HfOSe [P2₁3] by DD-RSH-CAM with spin-orbit coupling => calculated bandgap difference (lowest direct − fundamental, DD-RSH-CAM) 0.75 eV
BaCa₂O₃ [P3̄m1] by DD-RSH-CAM with spin-orbit coupling => calculated bandgap difference (lowest direct − fundamental, DD-RSH-CAM) 0.20 eV
NaCuInAlTe₄ [I4̄] by DD-RSH-CAM with spin-orbit coupling => calculated bandgap difference (lowest direct − fundamental, DD-RSH-CAM) 0.00 eV
ZrSn2O6 [Pmn21] by DD-RSH-CAM with spin-orbit coupling => calculated bandgap difference (lowest direct − fundamental, DD-RSH-CAM) 0.00 eV
KHgAuSnTe4 [C2] by DD-RSH-CAM with spin-orbit coupling => calculated bandgap difference (lowest direct − fundamental, DD-RSH-CAM) 0.09 eV
Pb₂ZrGeO₆ [R3m] by DD-RSH-CAM with spin-orbit coupling => calculated bandgap difference (lowest direct − fundamental, DD-RSH-CAM) 0.00 eV
Al2Ti2SnGeSiO13 [P3] by DD-RSH-CAM with spin-orbit coupling => calculated bandgap difference (lowest direct − fundamental, DD-RSH-CAM) 0.11 eV
GeOsS [Pmn21] by DD-RSH-CAM with spin-orbit coupling => calculated bandgap difference (lowest direct − fundamental, DD-RSH-CAM) 0.36 eV
Sb2S5 [Ama2] by DD-RSH-CAM with spin-orbit coupling => calculated bandgap difference (lowest direct − fundamental, DD-RSH-CAM) 0.09 eV
CaMg₂P₂ [P3̄m1] by DD-RSH-CAM => calculated bandgap difference (lowest direct − fundamental, DD-RSH-CAM) 1.03 eV
Ba₃Y₄O₉ [R3̄c] by DD-RSH-CAM with spin-orbit coupling => calculated bandgap difference (lowest direct − fundamental, DD-RSH-CAM) 0.12 eV
LiGe2Br5 [Imm2] by DD-RSH-CAM with spin-orbit coupling => calculated bandgap difference (lowest direct − fundamental, DD-RSH-CAM) 0.12 eV
Si₂O₃Se [Ima2] by DD-RSH-CAM with spin-orbit coupling => calculated bandgap difference (lowest direct − fundamental, DD-RSH-CAM) 0.00 eV
beta-B2O3 [Cmc21] by DD-RSH-CAM => calculated bandgap difference (lowest direct − fundamental, DD-RSH-CAM) 0.19 eV